DFT results

Task: estimate the HSE06 hybrid DFT result for a monoclinic Pd₂Cu₂Sn(001) slab [C2/m] (13.6 Å film).
Answer: calculated Eg 0.00 eV

Task: estimate the r2SCAN+SOC result for a tetragonal LaRhP(110) slab [I4₁md] (7.2 Å film).
Answer: surface energy 1.18 J m-2

Task: estimate the DFT (PBEsol) result for neutral V_N (site 1 of 4) in trigonal Al₃N₂As [P3m1] (48-atom cell).
Answer: density of electronic states g(E) within roughly 0.4 eV on either side of the Fermi level 0.183 states/eV per atom

Q: What does HSE06 hybrid DFT give for neutral Pb_Se (next to 6 Sn) in trigonal Pb₃Sn₃S₄Se₂ [P3m1] (36-atom cell) (remark: doubtful)?
A: The total magnetization of the cell is 0.000 μ_B.

Q: What does HSE06 hybrid DFT give for Ni substituting for Si (site 2 of 2) in α-SrSiO3 [C2/c] (1 in 6)?
A: The calculated largest energy gap near the Fermi level is 2.561 eV, the calculated energy gap between occupied and unoccupied states is 2.346 eV, the total magnetization of the cell is 4 μ_B and the largest local magnetic moment (spin contribution) is 2.111 μ_B.

Q: What does r2SCAN meta-GGA give for thenardite-type cadmium orthosilicate?
A: The E_form is -2.07 eV atom⁻¹.

Q: What does r2SCAN meta-GGA give for neutral V_Al (site 2 of 4) in rhombohedral ordered AlP₀.₁₂₅As₀.₈₇₅ [R3] (64-atom cell)?
A: The mean outward relaxation of the nearest neighbours around the defect is -0.149 Å and the largest host-atom relaxation distance is 0.527 Å.

Task: estimate the r2SCAN meta-GGA result for SnGe [Cm].
Answer: density of electronic states g(E) within roughly 0.4 eV on either side of the Fermi level 0.073 states/eV per atom